First-principles data

Hf3MoN [Pm-3m]
functional: SevenNet-0 (machine-learned potential)
bulk modulus: 182 GPa

ZnAu₂LaSi [I4̄m2, #119]
functional: HSE06
calculated band gap: 0.0 eV

NaTlS [P3m1]
functional: PBEsol
energy of formation: -0.6 eV/atom

ordered Sc₀.₂₅Ga₀.₂₅Al₀.₅N [Cmmm, #65], +1.2% uniaxial strain parallel to [100]
functional: PBEsol on HSE06 bands+SOC
electron mobility at 300 K (mean over directions): 217.6 cm²/(V s)
electron mobility at 300 K (along the stress): 320.4 cm²/(V s)
electron mobility at 300 K (across the stress, on average): 166.2 cm²/(V s)
hole mobility at 300 K (mean over directions): 82.52 cm²/(V s)
hole mobility at 300 K (along the stress): 80.93 cm²/(V s)
hole mobility at 300 K (across the stress, on average): 83.31 cm²/(V s)